rhombohedral Bi (R-3m): theory against experiment

Longitudinal speed of sound. Calculations give 2.35 km/s with r2SCAN+D4, 2.3 km/s with PET-OMAD-S (machine-learned potential), 2.409 km/s with PBEsol, 2.163 km/s with PBE, 2.6 km/s with LDA, 2.01 km/s with revPBE, 2.64 km/s with revPBE+D3, 2.39 km/s with rev-vdW-DF2, 2.12 km/s with BEEF-vdW, 2.4 km/s with r2SCAN+D3, 2.54 km/s with PBE+D3, 1.96 km/s with LAK, 1.9 km/s with RPBE and 2.24 km/s with r²SCAN. In the lab it is 2.18 km/s (bulk (plate) velocity), 2200 m/s, or 2.2 km/s (polycrystal) and 2186 m/s, or 2.186 km/s.

C12. Calculations give 24.22 GPa with PBE, 23.7 GPa with r2SCAN0, 30.34 GPa with PBEsol, 27.9 GPa with LDA, 23.7 GPa with MACE-MPA-0 (machine-learned potential), 16.6 GPa with B3LYP, 19.8 GPa with BEEF-vdW, 21.13 GPa with PET-OMat-S (machine-learned potential), 25.5 GPa with PBE0, 24.9 GPa with r2SCAN+D3, 24 GPa with r²SCAN, 24.7 GPa with revPBE+D3, 27.1 GPa with HSE06+D3 and 25.5 GPa with r2SCANh. Experiment gives 24.7 GPa (trigonal, single crystal, 293 K, ultrasonic) and 24.9 GPa (single crystal, 295 K).